Computed values

According to SevenNet-0 (machine-learned potential), Cd2STe in #8 has an atomic volume of 31.0 Å^3/atom.
According to DFT-PBE, TiIr3O8 in #65 (+2% [001] uniaxial strain) has an atomic volume of 10.9 Å^3/atom.
At the PET-OMAD-S (machine-learned potential) level, Al2NP in #156 ((11-20) plane strained biaxially by +1%) shows a lowest Γ-point phonon frequency excluding acoustic modes (imaginary reported as negative) of 149.9 cm-1.
According to SevenNet-0 (machine-learned potential), Pd3In2Bi2 in C2/m has a Hill shear modulus of 14.84 GPa, a Hill-averaged Young's modulus of 41.90 GPa, a Poisson's ratio (Hill) of 0.412, a polycrystalline longitudinal elastic wave velocity vl of 3.123 km/s, a polycrystalline transverse sound velocity of 1.209 km/s and a Debye temperature (elastic) of 144.4 K.
At the DFT-PBE level, GeSiN2O in #9 (at a pressure of 6 GPa) shows an atomic volume of 12.4 Å^3/atom.
At the PBEsol+D3(BJ)-ATM level, SiCO4 in #65 (at a pressure of 5 GPa) shows a calculated E_gap of 2.03 eV.
At the DFT-PBEsol level, NiZn5O6 in #156 ((0001) plane strained biaxially by +2%) shows an atomic volume of 11.9 Å^3/atom.
According to DFT-PBEsol, TaReMoP3 in #38 has a calculated E_gap of 0.00 eV.
According to AM05, Zr2Nb3C2N3 in R3m has a mean density of states in a window of roughly ±0.2 eV centred on EF of 0.331 states/eV per atom.
At the MACE-MPA-0 (machine-learned potential) level, LaNi2P2 in #139 (under +2.4% shear between [110] and [001]) shows a strain energy Es of 2.262 meV atom⁻¹ and a tangential stress of 1.978 GPa.
According to DFT-PBEsol, TiTaRe2 in #47 ((010) plane strained biaxially by +2%) has an a-axis length of 3.184 Å, a b of 4.280 Å, a c of 4.593 Å, a crystal density of 15.95 g/cm3, an avg. NN distance rNN of 2.667 Å and a shortest center-to-vertex distance in the Ti coordination polyhedron of 2.667 Å.
According to PET-MAD-S 1.6 (machine-learned potential), InGa2P3 in #44 ((001) plane strained biaxially by -1%) has a strain energy Es of 1.538 meV atom⁻¹ and an average of the two in-plane principal stresses (tension taken as positive) of -1.142 GPa.
At the MACE-MPA-0 (machine-learned potential) level, InAl5N6 in #156 shows an atomic volume of 11.4 Å^3/atom.
According to mBJ, Si2N2O in Cmc21 (+1.2% biaxial strain in the (010) plane) has a CBM effective mass of 0.47 mₑ.
At the DFT-r2SCAN level, BaMnSbBi in #139 shows a magnetic moment of 0.00 μ_B/atom.
According to Stillinger-Weber (force field), Cd3S2Se in P3m1 has an atomic volume of 25.8 Å^3/atom.